DFT results

crystal; symmetry; case; theory; remark; result; lab value
orthorhombic TiGeO2; Cmmm; -; r2SCAN+U; -; volume 13.8 Å³ per atom; -
cubic Re3Co; Pm-3n; -; DFT (PBEsol); -; energy of formation 0.10 eV per atom; -
Cd3CoCr8S16; P63mc; (10-13) surface; r2SCAN meta-GGA; may be polar; surface energy 0.83 J/m²; -
hexagonal Sn; P6/mmm; ISPIN = 1; r2SCAN+rVV10; -; "density 7.29 g/cm³; cohesive energy 3.39 eV/atom; states at Fermi level 0.464 per eV per atom"; "Sn (phase not stated): cohesive energy = 302 kJ/mol, or 3.13 eV per atom (heat of sublimation at 0 K, vapor pressure); Sn (white, tetragonal, I41/amd): density = 7.31 g/cm³ (298 K)"
Cu2Ga2O5; P4/mmm; -; r2SCAN meta-GGA; -; "density 4.88 g/cm³; energy above competing phases 198 meV/atom; cohesive energy 4.38 eV/atom"; -
Si3As2S3; P42/mnm; -; r2SCAN+rVV10; -; volume 29.9 Å³ per atom; -
trigonal Na2CoN; P-3m1; double counting: fixed, bands: r2scan, kelvin: 600; r2SCAN+DMFT at 600 K with a fixed double counting, paramagnetic; -; "paramagnet's gap by DMFT 0.0 eV; paramagnet's largest lasting local moment along one axis by DMFT 1.10 μB; largest instantaneous local moment along one axis by DMFT 1.62 μB"; -
monoclinic Th2HfZr3Se6S6; Pm; -; r2SCAN+rVV10; -; net moment 0.00 μB per atom; -
monoclinic BaW2O6; C2/m; -; r2SCAN+U; -; net moment per magnetic atom with spins free to turn 1.00 μB; -
Zn3Sb2P4; P-1; no spin; r2SCAN+rVV10; -; "density 4.48 g/cm³; cohesive energy 2.93 eV/atom"; -
monoclinic Sc2GaO4; C2/m; -; r2SCAN meta-GGA; -; volume 12.0 Å³ per atom; -
PuNi3-type ThFe3; R-3m; -; r2SCAN meta-GGA; -; "shear modulus 47 GPa; Young's modulus 123 GPa"; -